Crystal, Method, Result
interface between Au (111) and anti-CdI2-type Ta2C (01−11), r2SCAN+rVV10, work of separation 2.92 J/m²; work of adhesion (at most twice the metal's surface energy) 2.45 J/m²; contact angle 0 degrees; spacing 2.20 Å
Hf5Te4 (110) on top of Ti2AlN (0001), r2SCAN+rVV10, work of separation 2.53 J/m²; shortest distance across 2.74 Å; contact potential -1.35 eV